Calculated properties

Na2CuF4 (sodium copper fluoride) (P2_1/c) was studied in r²SCAN, where its maximum site-projected spin moment equals 0.758 μ_B.

The Cu_{Zn} defect (site 3 of 4) in Zn2SSe (Pmc2_1) (1 in 16) was studied in vdW-DF2 (remark: doubtful: it includes the strain energy of another functional's geometry), where its energy of substitution equals 1.47 eV.

The Ni_{Ga} defect in wurtz-stannite GaCd2AgS4 (1 in 4) was studied in r2SCAN+rVV10, where its calculated gap between the highest occupied and lowest unoccupied levels equals 0.480 eV.

Within r2SCAN+rVV10, the Co_{B} (q = 0) defect in MgCoB (magnesium cobalt boride) (P4/nmm) (24-atom cell, from the pure elements) is found to have a formation energy E_f of 2.60 eV.

EuCoRuSi2 (europium cobalt ruthenium silicide) (I-4m2) was studied in PBEsol+SOC, where its total magnetic moment per atom equals 1.34 Bohr magnetons per atom.

CaB2N3H13 (P2_1/c) was studied in HSE06+D3, where its calculated largest eigenvalue gap in the neighborhood of the Fermi level equals 6.122 eV and its calculated gap between the highest occupied and lowest unoccupied levels equals 6.122 eV.

Cs6GaBAs4 (C2) was studied in GGA-PBEsol, where its E_f equals -0.37 eV/atom.

Within TM, the (110) surface of TiFe2Al (Fm-3m) (8.1 Å film) (remark: doubtful) is found to have a N(E) within ~0.2 eV of E_F of 0.785 states/eV per atom, a spin polarization ratio near the Fermi energy of -43.18 % and a maximum site-projected spin moment of 1.864 μ_B.

a NiSbAs(110) slab (Pmn2_1) (8.9 Å film) was studied in LDA, where its surface energy equals 0.80 J/m2.

Within r²SCAN, the Sc_{Y} defect in intermetallic YNiIn (P31m) (1 in 9) is found to have an energy of substitution of 0.21 eV.

Within HISS, intermetallic TiRh2Al (I4/mmm) is found to have a N(E) within ~0.2 eV of E_F of 0.203 states/eV per atom and an average Fermi velocity of 7.897 10⁵ m/s.

an intermetallic YAuAgAl(110) slab (F-43m) (9.5 Å film) was studied in r²SCAN, where its N(E) within ~0.2 eV of E_F equals 0.483 states/eV per atom.